DFT results

formula	system	theory	remark	energy of the molecule beside the bond before it reacts (relative to the free gas and the empty glass) [eV]
ZnSnO$_{3}$ with an amorphous structure	reaction Zn-O + H2O → Zn-OH + H-O of one molecule with one Zn-O bond, at one 1.98 Å bond picked for a low product, with the attacked Zn bonded to 5 O, and the leaving O to 2 Zn and 2 Sn at angles of 94°, 102° and 108° to the bond	r²SCAN on r²SCAN+rVV10 geometries	not checked against measurements; a learned potential made the glass; the search is unsure in glasses with a metal	-0.28